Computed values

[SevenNet-0+D3(BJ) (machine-learned potential)] Sr2NH (space group R-3m), +1.2% uniaxial strain along [11-20]: energy relative to the unstrained cell = 0.585 meV/atom, uniaxial stress, positive in tension = 0.810 GPa
[GGA-PBEsol] stishovite (O₂Si), -2% strain applied along the [110] axis: energy relative to the unstrained cell = 5.972 meV/atom, uniaxial stress, positive in tension = -12.32 GPa
[MS2] AsB₄PSb₂ (space group I-42m): formation energy = 0.1 eV per atom
[GGA-PBE] merenskyite (PdTe₂), at p = 1 GPa: density of states within about 0.2 eV of the Fermi level = 0.493 states/eV per atom, mean Fermi velocity = 6.483 10⁵ m/s
[LDA (VWN)] cubic Na₂S, at p = 2 GPa (remark: doubtful): hole mass (harmonic mean over directions) = 0.906 m_e
[HSE] ordered Mg₀.₅Cd₀.₅Se (space group P3m1): computed band gap = 2.4 eV
[GGA-PBE] CsCl-type InRh (space group Pm-3m): computed band gap = 0.0 eV
[GGA-PBEsol] BInP₂ (space group P3m1): elastic constant C33 = 259.3 GPa, elastic constant C44 = 40.29 GPa, Poisson's ratio (Hill average) = 0.290, Vickers hardness (empirical estimate) = 6.478 GPa, longitudinal speed of sound in a polycrystal = 5.744 km/s, transverse speed of sound in a polycrystal = 3.123 km/s
[GGA-PBEsol] Ag₂Lu (space group I4/mmm): bulk modulus = 96 GPa
[TPSS] Si2GeSn (space group Fmm2) (remark: doubtful: it includes the strain energy of another functional's geometry): formation energy = 0.2 eV per atom
[GGA-PBE] Rb4ICl3 (space group Pm-3m): transverse speed of sound in a polycrystal = 1.521 km/s, elastic Debye temperature = 144.9 K
[revPBE+D3(BJ)] Al₃PSb₂ (space group I-4m2), strained +1.12% in shear between [001] and [100]: electron effective mass = 0.18 electron masses